SrHg(111)/AlN(11-20)
functional: r2SCAN+rVV10
remark: this method failed a lab check: work of separation
work of separation W_sep: 1.17 J m-2

FeCo(110)/SiC2N4(110)
functional: r2SCAN+rVV10
minimum atom–atom distance between film and substrate: 2.02 Å
interface dipole potential: 0.510 eV

Fm-3m NaBr(100) on Fm-3m MgO(100), fit 2
functional: r2SCAN+rVV10
work of separation W_sep: 0.286 J m-2
minimum atom–atom distance between film and substrate: 2.64 Å
interface dipole potential: 0.0221 eV

InP(110)/Gd3Si5 interface
functional: r2SCAN with HSE06 band edges
remark: this method failed a lab check: a barrier's change between two contacts on one III–V crystal; this method failed a lab check: a barrier's change between two nitrides or other such compounds on Si or Ge; 4f levels left out
electron barrier height: -0.0871 eV
hole barrier height: 1.42 eV

V on GaP(001)
functional: r2SCAN meta-GGA
γ_int: -0.273 J m-2

Bi2Mg4O9 (P-3c1)
functional: r2SCAN meta-GGA
ρ_calc: 6.35 g/cm^3
signed distance to the hull of all other phases (positive above): -8 meV atom⁻¹
crystal binding energy relative to isolated atoms: 4.50 eV atom⁻¹

Ca2Si(001)/CaGeN2(110) junction
functional: r2SCAN+rVV10 with HSE06 band edges
E_v(Ca2Si) - E_v(CaGeN2): 1.67 eV
E_c(Ca2Si) - E_c(CaGeN2): -1.66 eV

baddeleyite-structured HfO2(−111)–Ni(001) interface
functional: r2SCAN+rVV10
remark: this method failed a lab check: a work of adhesion's change between two substrates
work of separation W_sep: 1.67 J m-2
W_adh (upper limit 2 × metal surface energy): 1.67 J m-2
Young's contact angle: 115 deg

Ar(100)/V2O5(001) junction, fit 2
functional: r2SCAN+rVV10 with HSE06 band edges
E_v(Ar) - E_v(V2O5): -1.19 eV
E_c(Ar) - E_c(V2O5): 6.39 eV

YOF(0001)/AlGa3N4(010) [wurtzite (11-20)]
functional: r2SCAN+rVV10
work of separation W_sep: 0.724 J m-2
minimum atom–atom distance between film and substrate: 1.74 Å
interface dipole potential: -1.05 eV

Fm-3m Au(111) on Fm-3m Cs2TeCl6(111)
functional: r2SCAN+rVV10
minimum atom–atom distance between film and substrate: 3.30 Å
interface dipole potential: 0.798 eV

I4/mmm In(101) on Ia-3 Lu2O3(110), fit 2
functional: r2SCAN+rVV10
minimum atom–atom distance between film and substrate: 2.29 Å
interface dipole potential: 1.89 eV

Fm-3m LiCl(100) on P42/mmc PtS(101)
functional: r2SCAN+rVV10
work of separation W_sep: 0.555 J m-2
minimum atom–atom distance between film and substrate: 2.43 Å
interface dipole potential: -0.974 eV

Zr5Te4(100)/SrS(100), fit 2
functional: r2SCAN+rVV10
minimum atom–atom distance between film and substrate: 2.67 Å
interface dipole potential: 0.852 eV

Ti(10-11)/Ge(100)
functional: r2SCAN+rVV10 with HSE06 band edges
remark: this method failed a lab check: a barrier's change between two metals on one substrate
electron barrier height: 0.461 eV
hole barrier height: 0.210 eV
experimental value: Ti on Ge: Schottky barrier for electrons 0.56 eV (n-type)

MoSeS/PtSeTe heterobilayer
functional: HSE06 with r2SCAN's spin-orbit shift
calculated band gap of PtSeTe: 1.13 eV
calculated band gap of MoSeS: 1.94 eV

BiTeCl on MoSi2N4
functional: r2SCAN+rVV10
binding energy E_b: 13.6 meV Å⁻²
interlayer distance: 3.23 Å
interface dipole energy: 0.0304 eV

Ag(100)/LaLuO3(001), fit 4
functional: r2SCAN+rVV10 with HSE06 band edges
remark: this method failed a lab check: a barrier's change between two metals on one substrate
electron barrier height: 3.61 eV
hole barrier height: 2.95 eV

In(001)/RbCl(100)
functional: r2SCAN+rVV10
minimum atom–atom distance between film and substrate: 4.08 Å
interface dipole potential: 0.504 eV

Zr3Te(100)/tetragonal PbTiO3(100)
functional: r2SCAN+rVV10
minimum atom–atom distance between film and substrate: 2.21 Å
interface dipole potential: -0.249 eV

TiN(110)–Ta(110) interface
functional: r2SCAN+rVV10
work of separation W_sep: 3.98 J m-2
W_adh (upper limit 2 × metal surface energy): 3.98 J m-2
Young's contact angle: 66.9 deg
interfacial distance: 1.91 Å

Pnma CaZrO3(010) on P4/nmm Bi2OS2(001)
functional: r2SCAN+rVV10 with HSE06 band edges
E_v(CaZrO3) - E_v(Bi2OS2): -1.93 eV
E_c(CaZrO3) - E_c(Bi2OS2): 2.76 eV

Ti(0001)/cubic ZnS(111)A, fit 2
functional: r2SCAN+rVV10 with HSE06 band edges
remark: this method failed a lab check: a barrier's change between two metals on one substrate
electron barrier height: 0.911 eV
hole barrier height: 2.49 eV
experimental value: Ti on ZnS: Schottky barrier for electrons 1.1 eV (298 K, vacuum-cleaved surface, photoresponse)

Fm-3m SrF2(110) on P42/nmc Zn3P2(100)
functional: r2SCAN+rVV10 with HSE06 band edges
E_v(SrF2) - E_v(Zn3P2): -6.17 eV
E_c(SrF2) - E_c(Zn3P2): 1.73 eV